First-principles data

According to LDA (VWN), PtCoNi6 (R-3m) has a density of electronic states g(E) within roughly 0.2 eV on either side of the Fermi level of 1.688 states/eV per atom, a spin polarisation of the electronic states near the Fermi level of -56.11 % and a largest local spin magnetic moment μ_spin of 1.839 Bohr magnetons.

At the GGA-PBE level, AuSn8Sb (C222) (+2.25% (001) biaxial strain, out-of-plane dimension fixed) shows a density of electronic states g(E) within roughly 0.2 eV on either side of the Fermi level of 0.500 states/eV per atom, an energy difference ΔE with respect to the unstrained lattice of 8.602 meV per atom and a mean biaxial stress (tension positive) of 2.029 GPa.

At the LDA level, AgGaTeSe (Pm) shows a density of electronic states g(E) within roughly 0.2 eV on either side of the Fermi level of 0.392 states/eV per atom.

At the GGA-PBEsol level, Ba2HfTaO6 (P4/mmm) (remark: doubtful: the k-mesh, or the interpolation on it, may be too coarse) shows a density of electronic states g(E) within roughly 0.2 eV on either side of the Fermi level of 0.198 states/eV per atom.

According to GGA-PBEsol, AgIn2Sn2 (I4mm) (-1.5% (001) biaxial strain) has a density of electronic states g(E) within roughly 0.2 eV on either side of the Fermi level of 0.455 states/eV per atom.

At the GGA-PBEsol level, HfCoNiSi2 (I-4m2) (+3.6% (110) biaxial strain) shows a density of electronic states g(E) within roughly 0.2 eV on either side of the Fermi level of 0.692 states/eV per atom, a spin polarisation of the electronic states near the Fermi level of -1.14 %, a largest local spin magnetic moment μ_spin of 0.248 Bohr magnetons, an energy difference ΔE with respect to the unstrained lattice of 36.22 meV per atom and a mean biaxial stress (tension positive) of 11.90 GPa.

At the PW91 level, Tl (P63/mmc) shows a density of electronic states g(E) within roughly 0.2 eV on either side of the Fermi level of 0.426 states/eV per atom and a mean Fermi speed of 11.28 10⁵ m/s.

At the GGA-PBEsol level, IrCo5 (C2/m) shows a density of electronic states g(E) within roughly 0.2 eV on either side of the Fermi level of 1.375 states/eV per atom, a spin polarisation of the electronic states near the Fermi level of -36.36 % and a largest local spin magnetic moment μ_spin of 1.753 Bohr magnetons.

According to revPBE, W4Cu3 (Fmm2) has a density of electronic states g(E) within roughly 0.2 eV on either side of the Fermi level of 0.652 states/eV per atom.

At the LDA level, W (Im-3m) shows a density of electronic states g(E) within roughly 0.2 eV on either side of the Fermi level of 0.483 states/eV per atom and a mean Fermi speed of 8.066 10⁵ m/s.

According to revPBE, B20 NiSi has a density of electronic states g(E) within roughly 0.2 eV on either side of the Fermi level of 0.334 states/eV per atom.

In the lab, TiC (Fm-3m) shows a shear modulus of 193 GPa (298 K), a Young's modulus of 430 GPa (rocksalt), a C11 of 515 GPa, a C12 of 113 GPa (NaCl structure) and a C44 of 180.9 GPa (single crystal, 298 K). At the GGA-PBE level, rock-salt TiC (Fm-3m) shows a density of electronic states g(E) within roughly 0.2 eV on either side of the Fermi level of 0.148 states/eV per atom, a G_VRH of 184.2 GPa, a Young's modulus E in the Hill approximation of 446.3 GPa, an elastic modulus C11 of 520.4 GPa, an elastic modulus C12 of 126.3 GPa and an elastic modulus C44 of 176.1 GPa.

According to LDA, MnGeO4 (Cmmm) (using the MnSnO4 cell parameters) (remark: doubtful) has a density of electronic states g(E) within roughly 0.2 eV on either side of the Fermi level of 0.073 states/eV per atom and a spin polarisation of the electronic states near the Fermi level of 69.55 %.

At the optB88-vdW level, WReSe4 (P-6m2) shows a density of electronic states g(E) within roughly 0.2 eV on either side of the Fermi level of 0.564 states/eV per atom, a spin polarisation of the electronic states near the Fermi level of 28.55 % and a largest local spin magnetic moment μ_spin of 0.487 Bohr magnetons.

According to r2SCAN+rVV10, fcc Mo has a density of electronic states g(E) within roughly 0.2 eV on either side of the Fermi level of 1.226 states/eV per atom and a mean Fermi speed of 5.508 10⁵ m/s.

At the LDA level, TiMoSe2Te2 (P-6m2) (using the WMoSe2Te2 cell parameters) shows a density of electronic states g(E) within roughly 0.2 eV on either side of the Fermi level of 0.561 states/eV per atom.

According to PW91, L12 ZrIr3 (Pm-3m) (+0.5% biaxial strain in the (001) plane) has a density of electronic states g(E) within roughly 0.2 eV on either side of the Fermi level of 0.714 states/eV per atom and a mean Fermi speed of 4.997 10⁵ m/s.

According to GGA-PBEsol, TaGeSi (I4mm) (-0.75% (001) biaxial strain) has a density of electronic states g(E) within roughly 0.2 eV on either side of the Fermi level of 0.280 states/eV per atom and a mean Fermi speed of 7.547 10⁵ m/s.

According to GGA-PBE, TiVSiGe (Pmm2) (+1.2% (001) biaxial strain) has a density of electronic states g(E) within roughly 0.2 eV on either side of the Fermi level of 0.635 states/eV per atom, an energy difference ΔE with respect to the unstrained lattice of 3.391 meV per atom and a mean biaxial stress (tension positive) of 3.203 GPa.

According to GGA-PBE, HfSnO2S2 (Cmmm) (external pressure of 16 GPa) has a density of electronic states g(E) within roughly 0.2 eV on either side of the Fermi level of 0.127 states/eV per atom.

At the GGA-PBEsol level, Sn2Si3 (Cm) (-1% biaxial strain in the (001) plane) shows a density of electronic states g(E) within roughly 0.2 eV on either side of the Fermi level of 0.091 states/eV per atom, an energy difference ΔE with respect to the unstrained lattice of 2.014 meV per atom and a mean biaxial stress (tension positive) of -1.224 GPa.

According to GGA-PBE, Fe4CoPtNi2 (P4/mmm) has a density of electronic states g(E) within roughly 0.2 eV on either side of the Fermi level of 0.897 states/eV per atom, a spin polarisation of the electronic states near the Fermi level of -28.22 % and a largest local spin magnetic moment μ_spin of 2.635 Bohr magnetons.

According to LDA, ordered Si0.5Ge0.2Sn0.3 (Cm) (+1% (001) biaxial strain) (remark: doubtful: the k-mesh, or the interpolation on it, may be too coarse) has a density of electronic states g(E) within roughly 0.2 eV on either side of the Fermi level of 0.054 states/eV per atom.

At the WC level, PtRh2Al3 (Cmmm) shows a density of electronic states g(E) within roughly 0.2 eV on either side of the Fermi level of 0.263 states/eV per atom.

According to LDA, Re3V3Pt2 (P-6m2) (on the lattice of Re3Mn3Pt2) has a density of electronic states g(E) within roughly 0.2 eV on either side of the Fermi level of 1.080 states/eV per atom.

At the GGA-PBE level, Ga2AsBi (R3m) shows a density of electronic states g(E) within roughly 0.2 eV on either side of the Fermi level of 0.134 states/eV per atom, an intraband plasma frequency ωp (E ∥ c) of 1.115 eV, a (ρλ)_avg over directions of 100.9 10⁻¹⁶ Ω m², a basal-plane ρλ of 79.01 10⁻¹⁶ Ω m² and a ρλ product along [001] of 225.9 10⁻¹⁶ Ω m².

According to PBEsol+D3(BJ), TlI3 (I4/mmm) (remark: doubtful) has a density of electronic states g(E) within roughly 0.2 eV on either side of the Fermi level of 0.553 states/eV per atom and a mean Fermi speed of 7.502 10⁵ m/s.

According to optB88-vdW, ScCrB4 (Pmmm) has a density of electronic states g(E) within roughly 0.2 eV on either side of the Fermi level of 0.230 states/eV per atom, a spin polarisation of the electronic states near the Fermi level of 26.72 % and a largest local spin magnetic moment μ_spin of 1.229 Bohr magnetons.

According to GGA-PBEsol, Fe3CoS2Se2 (Pm) ([100] axis strained uniaxially by -2%) has a density of electronic states g(E) within roughly 0.2 eV on either side of the Fermi level of 0.761 states/eV per atom, an energy difference ΔE with respect to the unstrained lattice of 3.774 meV per atom and an applied uniaxial stress (σ > 0 for tension) of -4.618 GPa.

According to GGA-PBEsol, CoIr (R-3m) (remark: not the ground state; doubtful) has a density of electronic states g(E) within roughly 0.2 eV on either side of the Fermi level of 1.371 states/eV per atom, a spin polarisation of the electronic states near the Fermi level of -6.47 %, a (ρλ)_avg over directions of 4.168 10⁻¹⁶ Ω m², a basal-plane ρλ of 4.093 10⁻¹⁶ Ω m² and a ρλ product along [001] of 4.325 10⁻¹⁶ Ω m².

According to GGA-PBEsol, NiRu (R-3m) has a density of electronic states g(E) within roughly 0.2 eV on either side of the Fermi level of 1.353 states/eV per atom and a mean Fermi speed of 3.619 10⁵ m/s.

According to GGA-PBE, C15 ScAl2 (Fd-3m) (+0.75% uniaxial strain along [111]) has a density of electronic states g(E) within roughly 0.2 eV on either side of the Fermi level of 0.610 states/eV per atom, an energy difference ΔE with respect to the unstrained lattice of 0.456 meV per atom and an applied uniaxial stress (σ > 0 for tension) of 1.114 GPa.